DFT results

Rb$_4$I$_3$BrF$_4$ (space group Amm2), +0.5% uniaxial strain along [001] | r2SCAN | lattice constant a 5.839 Å | lattice constant b 5.840 Å | lattice constant c 20.88 Å | density 4.099 g/cm³ | mean distance to the nearest neighbour 2.643 Å | shortest distance from F to its first shell of neighbours 2.474 Å
Si$_3$Ge$_2$Sn (space group P3m1), -2.4% uniaxial strain along [0001] | HSE06 | lattice constant a 4.038 Å | lattice constant c 9.681 Å | density 4.231 g/cm³ | mean distance to the nearest neighbour 2.405 Å | shortest distance from Si to its first shell of neighbours 2.352 Å | longest distance from Si to its first shell of neighbours 2.556 Å
Al$_3$InAs$_2$Sb$_2$ (space group R3m), -1.5% biaxial strain in the (0001) plane | HSE06 | lattice constant a 4.202 Å | lattice constant c 42.16 Å | density 4.551 g/cm³ | mean distance to the nearest neighbour 2.552 Å | shortest distance from As to its first shell of neighbours 2.450 Å | longest distance from As to its first shell of neighbours 2.650 Å
MoYN$_3$ (space group Ama2), +0.75% biaxial strain in the (010) plane | r2SCAN | lattice constant a 3.769 Å | lattice constant b 14.35 Å | lattice constant c 5.446 Å | density 5.117 g/cm³ | mean distance to the nearest neighbour 1.946 Å | shortest distance from N to its first shell of neighbours 1.778 Å